crystal, case, method, remark, result
amorphous HfO2 with 6.7 OH/nm², "reaction O-H* + EtI → O-C2H5* + HI (EtI = iodoethane), 1.19 nm² slab cell, gas phase at 10 Pa", transition-state theory on optB88-vdW//r²SCAN+rVV10, r2SCAN+rVV10 missed its lab check on sticking probabilities; one patch of a glass that a learned potential made; the saddle may be that of another motion, Arrhenius parameter Ea for the rate constant from the adsorbed state at 250 °C 1.08 eV; log10 of the forward rate constant from the adsorbed state (s⁻¹) at 250 °C 1.6; log10(k_−1/s⁻¹) for the reverse step at 250 °C 7.3; log10 of the reactive sticking coefficient at 250 °C -7.1
clean ruthenium (0001) surface, "reaction MoCl5 → MoCl4* + Cl* at a full inhibitor layer of acetic acid (bound by AcOH → C2H3O2* + ½ H2; 7.6 per nm²), 1.57 nm² slab cell, gas phase at 10 Pa", transition-state theory on rev-vdW-DF2//r²SCAN+rVV10, "not checked against measurements; each molecule is taken to wait as the bound ion; the adsorbed precursor is ionized, so this holds only at about one per cell; the inhibitors move aside, over an unknown barrier; with estimated vibrations", "Arrhenius parameter Ea for the rate constant from the adsorbed state at 400 °C 2.35 eV; log10 of the forward rate constant from the adsorbed state (s⁻¹) at 400 °C -6.1; log10 of the site-normalized forward reaction rate in s⁻¹ at 400 °C, treating the reaction as irreversible -9.8"
amorphous SiO2 with 4.1 F per nm², "reaction Ru(tmm)(CO)3 → Ru(tmm)(CO)2* + CO (Ru(tmm)(CO)3 = tricarbonyl(trimethylenemethane)ruthenium), 1.45 nm² cell, gas at 10 Pa", transition-state theory on optB88-vdW//r²SCAN+rVV10, r2SCAN+rVV10 missed its lab check on sticking probabilities; a lower path may exist; one patch of a glass that a learned potential made; the slab has a lower form, Arrhenius parameter Ea for the rate constant from the adsorbed state at 250 °C 2.12 eV; log10 of the forward rate constant from the adsorbed state (s⁻¹) at 250 °C -6.6; log10(k_−1/s⁻¹) for the reverse step at 250 °C 9.3; log10 of the reactive sticking coefficient at 250 °C -16.2
amorphous Al2O3 with 7.2 OH/nm², "reaction Mo(CO)6 → Mo(CO)5* + CO at a full inhibitor layer of pyridine (bound by pyridine → pyridine*; 0.9 per nm²), 1.11 nm² slab cell, gas phase at 10 Pa", transition-state theory on HSE06-D3(BJ)//r²SCAN+rVV10, not checked against measurements; one patch of a glass that a learned potential made; the slab has a lower form; with estimated vibrations, Arrhenius parameter Ea for the rate constant from the adsorbed state at 250 °C 1.15 eV; log10 of the forward rate constant from the adsorbed state (s⁻¹) at 250 °C 1.2; log10(k_−1/s⁻¹) for the reverse step at 250 °C 6.4; log10 of the reactive sticking coefficient at 250 °C -6.7
clean copper (111) surface, "reaction Ru(tmm)(CO)3 → Ru(tmm)(CO)2* + CO* (Ru(tmm)(CO)3 = tricarbonyl(trimethylenemethane)ruthenium) at a full inhibitor layer of pivalic acid (bound by tBuCOOH → C5H9O2* + ½ H2; 3.4 per nm²), 1.48 nm² slab cell, gas phase at 10 Pa", transition-state theory on rev-vdW-DF2//r²SCAN+rVV10, "not checked against measurements; an unconfirmed saddle; the inhibitors move aside, over an unknown barrier; with estimated vibrations", "Arrhenius parameter Ea for the rate constant from the adsorbed state at 250 °C 2.68 eV; log10 of the forward rate constant from the adsorbed state (s⁻¹) at 250 °C -12.7; log10(k_−1/s⁻¹) for the reverse step at 250 °C 2.9; log10 of the site-normalized forward reaction rate in s⁻¹ at 250 °C, treating the reaction as irreversible -23.4"
clean tungsten (110) surface, "reaction HfI4 → HfI3* + I* at a full inhibitor layer of acetylacetone (enol) (bound by Hacac → C5H7O2* + ½ H2; 2.7 per nm²), less one molecule per cell,, 1.48 nm² slab cell, gas phase at 10 Pa", transition-state theory on rev-vdW-DF2//r²SCAN+rVV10, not checked against measurements; with estimated vibrations, "Arrhenius parameter Ea for the rate constant from the adsorbed state at 250 °C 0.74 eV; log10 of the forward rate constant from the adsorbed state (s⁻¹) at 250 °C 6.0; log10(k_−1/s⁻¹) for the reverse step at 250 °C 11.1; log10 of the site-normalized forward reaction rate in s⁻¹ at 250 °C, treating the reaction as irreversible 3.9"
bare Co(0001), "reaction CoCp2 → Co(C5H5)* + C5H5* (CoCp2 = bis(cyclopentadienyl)cobalt), 0.84 nm² cell, gas at 10 Pa", transition-state theory on r²SCAN+rVV10, "this method missed its lab check on sticking probabilities; crowded by its periodic images; from a constrained structure, not a true saddle; the adsorbed molecule has a nearly broken bond; with estimated vibrations", Arrhenius parameter Ea for the rate constant from the adsorbed state at 250 °C 0.77 eV; log10 of the pre-exponential factor for the reaction from the adsorbed state in s⁻¹ at 250 °C 13.0; log10 of the forward rate constant from the adsorbed state (s⁻¹) at 250 °C 5.5
amorphous Ta2O5 with 4.7 OH/nm², "reaction O-H* + Ru(EtCp)(dmpd) → O-Ru(EtCp)* + Hdmpd (Ru(EtCp)(dmpd) = (2,4-dimethylpentadienyl)(ethylcyclopentadienyl)ruthenium), 1.27 nm² slab cell, gas phase at 10 Pa", transition-state theory on HSE06-D3(BJ)//r²SCAN+rVV10, r2SCAN+rVV10 missed its lab check on sticking probabilities; a lower path may exist; one patch of a glass that a learned potential made; the saddle may be that of another motion; the slab has a lower form; with estimated vibrations, "Arrhenius parameter Ea for the rate constant from the adsorbed state at 250 °C 0.79 eV; log10 of the forward rate constant from the adsorbed state (s⁻¹) at 250 °C 5.2; log10(k_−1/s⁻¹) for the reverse step at 250 °C 11.0; log10 of the site-normalized forward reaction rate in s⁻¹ at 250 °C, treating the reaction as irreversible 4.1"
a-Si3N4 with 4.3 NH2/nm² and 4.3 NH/nm², "reaction N-H* + MoOF4 → N-MoOF3* + HF at a full inhibitor layer of acetic acid (bound by AcOH + NH2* → C2H3O2* + NH3; 4.3 per nm²), 1.16 nm² slab cell, gas phase at 10 Pa", transition-state theory on r²SCAN+rVV10, "not checked against measurements; a structure isn't fully relaxed; from a constrained structure, not a true saddle; its edge-sharing tetrahedra may be unusually reactive; one patch of a glass that a learned potential made; the slab has a lower form; with estimated vibrations", Arrhenius parameter Ea for the rate constant from the adsorbed state at 400 °C 1.31 eV; log10 of the pre-exponential factor for the reaction from the adsorbed state in s⁻¹ at 400 °C 13.2; log10 of the forward rate constant from the adsorbed state (s⁻¹) at 400 °C 3.5; log10(k_−1/s⁻¹) for the reverse step at 400 °C 7.3; log10 of the reactive sticking coefficient at 400 °C -3.7
"hydroxylated m-ZrO2(-111), bridging OH coverage 4.5 nm⁻²", "reaction [C4H10O3P]H* + Hf(NMe2)4 → [C4H10O3P]Hf(NMe2)3* + HNMe2 (Hf(NMe2)4 = tetrakis(dimethylamido)hafnium) at a full inhibitor layer of butylphosphonic acid (bound by BuPO3H2 + OH* → PC4H10O3* + H2O; 4.5 per nm²), 1.33 nm² slab cell, gas phase at 10 Pa", transition-state theory on r²SCAN+rVV10, not checked against measurements; an unconfirmed saddle; the reference layer relaxed to a lower form; with estimated vibrations, Arrhenius parameter Ea for the rate constant from the adsorbed state at 250 °C 0.42 eV; log10 of the pre-exponential factor for the reaction from the adsorbed state in s⁻¹ at 250 °C 9.9; log10 of the forward rate constant from the adsorbed state (s⁻¹) at 250 °C 5.8; log10 of the reactive sticking coefficient at 250 °C -7.0
clean TiN(100), "reaction RuO4 → RuO3* + O* at a full inhibitor layer of HCOOH (bound by HCOOH → CHO2* + ½ H2; 5.6 per nm²), less one molecule per cell,, 1.78 nm² slab cell, gas phase at 10 Pa", transition-state theory on r²SCAN+rVV10, not checked against measurements; with estimated vibrations, "Arrhenius parameter Ea for the rate constant from the adsorbed state at 250 °C 0.72 eV; log10 of the pre-exponential factor for the reaction from the adsorbed state in s⁻¹ at 250 °C 13.2; log10 of the forward rate constant from the adsorbed state (s⁻¹) at 250 °C 6.2; log10(k_−1/s⁻¹) for the reverse step at 250 °C 11.7; log10 of the site-normalized forward reaction rate in s⁻¹ at 250 °C, treating the reaction as irreversible 4.2"
Cu2O(100) with 5.6×10¹⁴ cm⁻² bridging OH (copper native oxide model), "reaction C5H7O2* + H2O → Hacac + OH* at a full inhibitor layer of acetylacetone (enol) (bound by Hacac + OH* → C5H7O2* + H2O; 2.8 per nm²), 1.43 nm² slab cell, gas phase at 10 Pa", transition-state theory on HSE06-D3(BJ)//r²SCAN+rVV10, r2SCAN+rVV10 missed its lab check on layers' densities and losses; a higher saddle may lie on the way; the saddle covers only part of the step; the top comes before the co-reactant splits, Arrhenius parameter Ea for the rate constant from the adsorbed state at 250 °C 1.12 eV; log10 of the forward rate constant from the adsorbed state (s⁻¹) at 250 °C 1.8; log10(k_−1/s⁻¹) for the reverse step at 250 °C 2.6; log10 of the reactive sticking coefficient at 250 °C -11.1
clean molybdenum (110) surface, "reaction Mo(CO)6 → Mo(CO)5* + CO* at a full inhibitor layer of CF3COOH (bound by CF3COOH → C2OF3* + O* + ½ H2; 3.9 per nm²), 1.54 nm² slab cell, gas phase at 10 Pa", transition-state theory on rev-vdW-DF2//r²SCAN+rVV10, "not checked against measurements; from a constrained structure, not a true saddle; with estimated vibrations", "Arrhenius parameter Ea for the rate constant from the adsorbed state at 250 °C 1.22 eV; log10 of the forward rate constant from the adsorbed state (s⁻¹) at 250 °C -2.8; log10(k_−1/s⁻¹) for the reverse step at 250 °C 5.4; log10 of the site-normalized forward reaction rate in s⁻¹ at 250 °C, treating the reaction as irreversible -11.6"